the reactant complex of the gas-phase protolysis WOCl4 + CH3C(O)OH → WO(CH3C(O)O)Cl3 + HCl, singlet; PW6B95-D3(BJ)//ωB97X-D3(BJ) (remark: not checked against measurements); H − H(separated reactants) at 298 K -74.8 kJ/mol
reactant complex of the gas-phase oxidative addition CuCp + SiH2Cl2 → Cu(SiH2Cl)CpCl, spin multiplicity 1; PBE0-D3(BJ)//ωB97X-D3(BJ) (remark: not checked against measurements); H − H(separated reactants) at 298 K -103.5 kJ/mol
product complex (PC) for the silylation MoOCl3(g) + SiH2Cl2(g) → MoO(SiHCl2)Cl2(g) + HCl(g), total electron spin 1/2; ωB97M-V//ωB97X-D3(BJ) (remark: not checked against measurements); H − H(separated reactants) at 298 K 32.9 kJ/mol
encounter complex in the gas-phase protolytic reaction of Mo(NH2)2F4 with NH3 yielding Mo(NH2)3F3 and HF, spin multiplicity 1; PBE0-D3(BJ)//ωB97X-D3(BJ) (remark: not checked against measurements); H − H(separated reactants) at 298 K -58.6 kJ/mol
encounter complex in the gas-phase protolytic reaction of ReCl5 with H2O2 yielding Re(OOH)Cl4 and HCl, triplet spin state; PBE0-D3(BJ)//ωB97X-D3(BJ) (remark: not checked against measurements; strong spin-orbit coupling is left out); H − H(separated reactants) at 298 K -51.2 kJ/mol
initial complex of Pt(CH3)Cl(CO)2 with Al(CH3)3 on the gas-phase ligand-exchange pathway to Pt(CH3)2(CO)2 + Al(CH3)2Cl, spin multiplicity 1; PBE0-D3(BJ)//ωB97X-D3(BJ) (remark: not checked against measurements); H − H(separated reactants) at 298 K -51.7 kJ/mol
the reactant complex of the gas-phase silylation MoCl4 + Si2Cl6 → Mo(SiCl3)Cl3 + SiCl4, triplet; r2SCAN-D4//ωB97X-D3(BJ) (remark: not checked against measurements); H − H(separated reactants) at 298 K -3.6 kJ/mol
encounter complex in the gas-phase protolytic reaction of AlCl2F with HF yielding AlClF2 and HCl, spin multiplicity 1; r2SCAN-D4//ωB97X-D3(BJ) (remark: not checked against measurements); H − H(separated reactants) at 298 K -64.1 kJ/mol
product complex of the vapor-phase ligand redistribution Ta(CH3)F4 + Al(CH3)3 → Ta(CH3)2F3 + Al(CH3)2F, spin multiplicity 1; PW6B95-D3(BJ)//ωB97X-D3(BJ) (remark: not checked against measurements); H − H(separated reactants) at 298 K -124.3 kJ/mol
initial complex of MoH2Cl2 with SiH4 on the gas-phase ligand-exchange pathway to MoH3Cl + SiH3Cl, triplet spin state; PBE0-D3(BJ)//ωB97X-D3(BJ) (remark: not checked against measurements); H − H(separated reactants) at 298 K -37.5 kJ/mol
initial complex of WHCl5 with BH3 on the gas-phase ligand-exchange pathway to WH2Cl4 + BH2Cl, spin multiplicity 1; ωB97M-V//ωB97X-D3(BJ) (remark: not checked against measurements); H − H(separated reactants) at 298 K -33.7 kJ/mol
the reactant complex of the gas-phase insertion BBr3 + SiHCl → BBr2SiHBrCl, singlet; PBE0-D3(BJ)//ωB97X-D3(BJ) (remark: not checked against measurements); H − H(separated reactants) at 298 K -99.8 kJ/mol
initial complex of AlH(CH3)2 with SiCl(CH3)3 on the gas-phase ligand-exchange pathway to AlH(CH3)Cl + Si(CH3)4, spin multiplicity 1; PBE0-D3(BJ)//ωB97X-D3(BJ) (remark: not checked against measurements); H − H(separated reactants) at 298 K -43.3 kJ/mol
initial complex of MoH3Cl with AlH3 on the gas-phase ligand-exchange pathway to MoH4 + AlH2Cl, triplet spin state; PBE0-D3(BJ)//ωB97X-D3(BJ) (remark: not checked against measurements); H − H(separated reactants) at 298 K -177.2 kJ/mol
intermediate of the gas-phase ligand exchange Pt(CH3)2(cod) + SiH(CH3)3 → PtH(CH3)(cod) + Si(CH3)4, singlet, whose only reacting bonds are the old Pt-C and the new Pt-H; cod: 1,5-cyclooctadiene; ωB97M-V//ωB97X-D3(BJ) (remark: not checked against measurements); H − H(separated reactants) at 298 K 3.9 kJ/mol
initial complex of TaH3Br2 with SiH4 on the gas-phase ligand-exchange pathway to TaH4Br + SiH3Br, spin multiplicity 1; PW6B95-D3(BJ)//ωB97X-D3(BJ) (remark: not checked against measurements); H − H(separated reactants) at 298 K -35.9 kJ/mol
intermediate in the gas-phase ligand-exchange reaction TaI5 + BCl3 → TaClI4 + BCl2I, total spin 0, having both the existing and the new bonds; ωB97M-V//ωB97X-D3(BJ) (remark: not checked against measurements); H − H(separated reactants) at 298 K 4.9 kJ/mol
an intermediate of the gas-phase ligand exchange ZrCl4 + BBr3 → ZrBrCl3 + BBr2Cl, singlet, with both the old and the new bonds; r2SCAN-D4//ωB97X-D3(BJ) (remark: not checked against measurements); H − H(separated reactants) at 298 K -10.7 kJ/mol
pre-reactive complex in the gas-phase reaction of Ga(CH3)3 with CH3C(O)OH forming Ga(CH3C(O)O)(CH3)2 and CH4, spin multiplicity 1; PW6B95-D3(BJ)//ωB97X-D3(BJ) (remark: not checked against measurements); H − H(separated reactants) at 298 K -50.2 kJ/mol
reactant complex of the gas-phase abstraction Ti(CH3CH(CH3)O)4 + H → Ti(CH3CH(CH2)O)(CH3CH(CH3)O)3 + H2, total electron spin 1/2; PBE0-D3(BJ)//ωB97X-D3(BJ) (remark: not checked against measurements); H − H(separated reactants) at 298 K -2.2 kJ/mol
encounter complex in the gas-phase protolytic reaction of W(NH2)2F4 with NH3 yielding W(NH2)3F3 and HF, spin multiplicity 1; r2SCAN-D4//ωB97X-D3(BJ) (remark: not checked against measurements); H − H(separated reactants) at 298 K -57.4 kJ/mol
reactant adduct of the vapor-phase abstraction step Ta(CH3)3Cl2 + NH2 → Ta(CH2)(CH3)2Cl2 + NH3, total electron spin 1/2; PBE0-D3(BJ)//ωB97X-D3(BJ) (remark: not checked against measurements); H − H(separated reactants) at 298 K -105.4 kJ/mol
reactant complex of the gas-phase protolysis Ir(cod)Cp + HCOOH → Ir(HCOO)(cod) + CpH, singlet; cod: 1,5-cyclooctadiene; r2SCAN-D4//ωB97X-D3(BJ) (remark: not checked against measurements); H − H(separated reactants) at 298 K -36.7 kJ/mol
encounter complex in the gas-phase protolytic reaction of RuCl4 with H2O2 yielding Ru(OOH)Cl3 and HCl, spin multiplicity 1; PBE0-D3(BJ)//ωB97X-D3(BJ) (remark: not checked against measurements; a ground state's spin is unsure); H − H(separated reactants) at 298 K -49.1 kJ/mol